Computed values

Formula	Symmetry	Functional	Remark	Calculated smallest direct gap [eV]
Rb2KInBr4	P2/m	HSE06	-	3.980
BaAl$_2$As$_2$	R$\bar{3}$m, no. 166	HSE06	doubtful	0.881